rhombohedral Ba3As2O8(0001) with a rock-salt TbAs(100) overlayer by r2SCAN+rVV10 (remark: this method failed a lab check: work of separation) → ideal work of separation 0.50 J m-2